Formula  System  Theory  Remark  Result
OH/H-terminated Si(100)-(2×1), one OH and one H per dimer with the OH all on one side of the row, with 3.4 OH per nm² replaced by F  reaction OH(surface) + HF(g) → F(surface) + H2O(g), 1.18 nm² supercell  r²SCAN+rVV10  this method missed its lab check on metals  ΔE_r averaged over coverage from 0 to this value -0.36 eV; average ΔE of reaction over the coverage range from 2.5 per nm² to the present coverage -0.38 eV
initially bare Al(110), after adsorbing 13.3 O per nm²  reaction O(g) → O(surface), 0.90 nm² cell  r²SCAN+rVV10  this method missed its lab check; a rebuilt layer, which a real surface needn't reach  ΔE_r averaged over coverage from 0 to this value -7.76 eV